First-principles data

At the r2SCAN ΔSCF on r2SCAN+rVV10 geometries level, a surface Mo atom (bonded to 10 Mo, and to F of the adsorbate; level with the adsorbate-free surface's top heavy atom; one of 6 alike) beside reacted XeF2 (split into Xe (on Mo) and 2 × F (on Mo)) on bare Mo(110) surface (0.89 nm⁻² coverage) (remark: its lab check passed, but had no case like this; other products may be lower) shows a Mo 3d5/2 core-level binding energy (CLBE, Fermi-level reference, aligned to one measured peak) of 227.80 eV, a Mo 3d5/2 binding energy shift relative to the substrate peak of -0.10 eV, a ΔBE_initial(Mo 3d5/2) vs. substrate peak of 0.07 eV and a relaxation contribution to the Mo 3d5/2 chemical shift with respect to the substrate peak of -0.17 eV.